Calculations on tetragonal IrAl8 (I4/mmm, No. 139) (under biaxial strain of -2.25% in the (110) plane) with HSE06 yield a near-Fermi-level density of states (DOS, window half-width ≈ 0.2 eV) of 0.353 states/eV per atom, a strain energy per atom of 11.21 meV/atom and a mean biaxial stress (tension positive) of -5.611 GPa. With SCAN, we obtain for monoclinic ordered Sn0.875Si0.125 (Cm, No. 8) a near-Fermi-level density of states (DOS, window half-width ≈ 0.2 eV) of 0.064 states/eV per atom. Calculations on trigonal CoPtRu2Si5 (P3m1, No. 156) (constrained to the CoPtNi2Si5 lattice) with HSEsol yield a near-Fermi-level density of states (DOS, window half-width ≈ 0.2 eV) of 0.398 states/eV per atom. Calculations on tetragonal CdIr2Ga2 (P4/mbm, No. 127) with SCAN yield a near-Fermi-level density of states (DOS, window half-width ≈ 0.2 eV) of 0.251 states/eV per atom. With LDA, we obtain for beta-ditantalum nitride (+2.4% strain applied along the [1-100] axis) a near-Fermi-level density of states (DOS, window half-width ≈ 0.2 eV) of 0.372 states/eV per atom. With HSE06, we obtain for rhombohedral Sc2Rh4ZnGe (R-3m, No. 166) a near-Fermi-level density of states (DOS, window half-width ≈ 0.2 eV) of 0.107 states/eV per atom. Calculations on MoP2 (Cmc21) with PBEsol yield a near-Fermi-level density of states (DOS, window half-width ≈ 0.2 eV) of 0.165 states/eV per atom. Calculations on cubic Hf3Pd (Pm-3n, No. 223) with SCAN yield a near-Fermi-level density of states (DOS, window half-width ≈ 0.2 eV) of 1.112 states/eV per atom. Calculations on monoclinic Hf2W (C2/m, No. 12) with r²SCAN yield a near-Fermi-level density of states (DOS, window half-width ≈ 0.2 eV) of 0.800 states/eV per atom. With HSE12s, we obtain for AuAg2Sn4 (C2/m) a near-Fermi-level density of states (DOS, window half-width ≈ 0.2 eV) of 0.333 states/eV per atom. Calculations on monoclinic Y3Ni4Zn2 (C2/m, No. 12) with r²SCAN yield a near-Fermi-level density of states (DOS, window half-width ≈ 0.2 eV) of 0.561 states/eV per atom. With N12, we obtain for LaPd3Ni2 (P6/mmm) a near-Fermi-level density of states (DOS, window half-width ≈ 0.2 eV) of 0.981 states/eV per atom, a shear modulus (VRH average) of 54.09 GPa, a Hill-averaged Young's modulus of 143.4 GPa, a single-crystal elastic constant C11 of 197.1 GPa, a single-crystal elastic constant C12 of 107.2 GPa and a single-crystal elastic constant C13 of 100.2 GPa. Calculations on tetragonal CoPt4Ni3 (I4/mmm, No. 139) (pressurized to 1.5 GPa) with PBEsol yield a near-Fermi-level density of states (DOS, window half-width ≈ 0.2 eV) of 1.405 states/eV per atom, a near-E_F spin polarization of -57.05 %, a maximum local spin moment of 1.890 μB, a MCA energy (positive for easy-axis anisotropy) of 0.635 meV/atom, a magneto-crystalline anisotropy energy (MAE) per volume (positive values favour an easy axis) of 7.954 MJ/m³ and an atomic orbital magnetic moment (most magnetic element) of 0.080 μB. Calculations on monoclinic Hf2S2SeTe (Cm, No. 8) (pressurized to 4 GPa) with r²SCAN yield a near-Fermi-level density of states (DOS, window half-width ≈ 0.2 eV) of 0.057 states/eV per atom. With BEEF-vdW, we obtain for Cu3InSe6 (Cmmm) a near-Fermi-level density of states (DOS, window half-width ≈ 0.2 eV) of 0.752 states/eV per atom. With r²SCAN, we obtain for tetragonal Lu2NiAl4Si2 (I4/mmm, No. 139) a near-Fermi-level density of states (DOS, window half-width ≈ 0.2 eV) of 0.321 states/eV per atom.